At the r2SCAN level, a dilute Ru impurity in divanadium carbide [P$\bar{3}$m1, #164] shows a heat of solution of Ru on V's site of 0.70 eV, a heat of solution of Ru on V's site at saturation of 1.26 eV, a change of volume by one atom of Ru on V's site of 0.6 Å³ and a binding energy of Ru on V's site with a vacancy of 0.82 eV.